Calculated properties

Calculations on a (101)-oriented surface of vysotskite (palladium sulfide) [P4_2/m, no. 84] with r2SCAN+rVV10 yield a γ_surf of 1.2 J m⁻².
With DFT-r2SCAN, we obtain for a (31-3)-oriented surface of InHg2CuSe4 [Cm, no. 8] a γ_surf of 0.3 J m⁻².
Calculations on a (100)-oriented surface of CuTi2Si2 [P4/mbm, no. 127] with DFT-r2SCAN yield a γ_surf of 1.9 J m⁻².
Calculations on a (110)-oriented surface of CsCl-type PtSc with DFT-r2SCAN yield a γ_surf of 1.3 J m⁻².
With DFT-r2SCAN, we obtain for a (0001)-oriented surface of YLa3O6 [R-3, no. 148] a γ_surf of 1.0 J m⁻².
With r2SCAN+U+rVV10, we obtain for a (110)-oriented surface of Ti5Ni3Li4O16 [P1, no. 1] a γ_surf of 1.1 J m⁻².
With r2SCAN+rVV10, we obtain for a (10-11)-oriented surface of Sc2S [R-3m, no. 166] a γ_surf of 1.3 J m⁻².
With r2SCAN+rVV10, we obtain for a (010)-oriented surface of SbTeSe3 [P2_1/m, no. 11] (remark: perhaps lowered by a distortion) a γ_surf of 0.2 J m⁻².